Simulation summary

We ran DFT (r2SCAN) on V_O + F near the interface of a-SiO₂ on a-InGaZnO₄ (model 2) (z = 0.4 Å into amorphous SiO₂, with z = 0 at interface 1) (remark: one site in one model; includes a wider rearrangement of the stack; not checked against measurements) and found that its DFT reaction energy of passivation against F₂ molecules, EF at mid-gap in amorphous InGaZnO₄ (negative values exothermic) is -5.92 eV and its reaction energy of passivation by HF with release of 1/2 H₂, Fermi level at midgap of amorphous InGaZnO₄ (negative = exothermic) is -3.10 eV.